First-principles data

Crystal & Symmetry & Functional & Result & expt. \\
\hline
Li4Ag4In & I4/mmm & DFT-r2SCAN & net magnetic moment 0.0 μB per atom & - \\
MgCdGe2P4(102) surface & I-4 & r²SCAN+rVV10 & surface energy 0.9 J/m² & - \\
K2CuCl3 & Pnma & DFT-r2SCAN & volume 26 Å³ per atom & - \\
Nd6DySe8 & Fm-3m & r²SCAN+rVV10 & density 6.66 g/cm³; energy above competing phases -2 meV/atom; states at Fermi level 0.37 per eV per atom & - \\
Ca2SiO4 & Imma & r²SCAN+rVV10 & formation energy -3.2 eV per atom & Ca2SiO4 (phase not stated): formation enthalpy = -2328.4 kJ/mol (298 K) \\
MnCoAl2 & I4/mmm & DFT-r2SCAN & volume 13 Å³ per atom & - \\
La3IrO7 & Cmcm & DFT-r2SCAN & elongation of the equilibrium shape 1.05; flatness of the equilibrium shape 1.064; share of the equilibrium shape on its main form of face 36 %; mean surface energy of the equilibrium shape 1.03 J/m²; formation energy of a 5 nm particle -2.738 eV per atom; sphericity of the equilibrium shape 0.92 & - \\
Sr3Fe2(SeO3)6 & R-3c & r²SCAN+U & density 4.26 g/cm³; energy above competing phases -25 meV/atom & - \\
SrRuO4(001) surface & I4_1/a & DFT-r2SCAN & ionization potential 5.4 eV & - \\
Nb3TeI3Cl4 & P3m1 & G₀W₀@r²SCAN & calculated band gap by G0W0 1.51 eV & - \\
AgZn3InS5 & C222_1 & DFT-r2SCAN & formation energy -0.8 eV per atom & - \\
Ta2Re3Mn & P6_3/mmc & DFT-r2SCAN & volume 16 Å³ per atom & - \\
HfTeS & P-3m1 & r²SCAN+rVV10 & density 7.05 g/cm³; cohesive energy 5.46 eV/atom & - \\
Ti2WGa(110) surface & Fm-3m & DFT-r2SCAN & surface energy 2.3 J/m² & - \\
GaSiO3 & P-31m & r²SCAN+rVV10, without spin-orbit coupling, over all directions & mean electron effective mass 0.43 electron masses & - \\
Tm6NiTe2 & P-62m & DFT-r2SCAN & elongation of the equilibrium shape 1.48; flatness of the equilibrium shape 1; share of the equilibrium shape on its main form of face 60 %; mean surface energy of the equilibrium shape 0.87 J/m²; formation energy of a 5 nm particle -0.600 eV per atom; sphericity of the equilibrium shape 0.92 & - \\